a free-standing (001) film of 3 cation layers cut from polar orthorhombic (Pca21) HfO2 (polar axis c, with 2 H2O taken up on each face and 1 × (H⁺ taken off on the positive face and H⁺ added on the negative face) per 26 Å² cell) was studied in LDA on r²SCAN+rVV10 geometries (remark: not checked against measurements; the bare film is only metastable), where its H₂O adsorption energy per cell relative to the bare film (negative = favorable) equals -10.373 eV.
A Zn atom (bonded to 5 O; to 4 O without the defect; 3.98 Å from the defect) at interstitial H (charge -1; as H on metal; nearest metals In at 1.9 Å, In at 2.1 Å, Ga at 2.3 Å, Ga at 2.6 Å and In at 2.8 Å) in amorphous 10:1:1 indium-gallium-zinc oxide was studied in r²SCAN (remark: such values missed their lab check; a learned potential made the glass; usually not the lowest form at this charge), where its C_Q(⁶⁷Zn) equals 23.2 MHz and its asymmetry parameter η of the electric field gradient tensor equals 0.58.
The reaction Si-H + NH3 → Si-NH2 + H2 of one molecule with one Si-H bond in silicon-rich hydrogenated amorphous silicon nitride (SiN:H) with 13% H (modelled as Si52N56H16) (at one 1.48 Å bond picked for a low transition state, with the attacked Si bonded to 1 H and 3 N, and the leaving H to 1 Si) was studied in rev-vdW-DF2 on r²SCAN+rVV10 geometries (remark: barely checked against measurements; the glass is a bond-switching model; other bonds change too; probably about 0.2 eV too low, to judge by coupled cluster on molecules; a higher saddle may lie on the way), where its ETS (vs. free gas + empty glass) equals 0.85 eV.
Ir(MeCp) adsorbed on Ir(111) precovered with 3.7 N per nm² (slab area 1.61 × 10⁻¹⁴ cm² per cell) was studied in optB88-vdW//rev-vdW-DF2 (remark: the same calculation in rev-vdW-DF2 missed its lab check on clean surfaces), where its formation energy E_f with respect to solid iridium and gaseous CH₄ and H₂ equals 5.24 eV.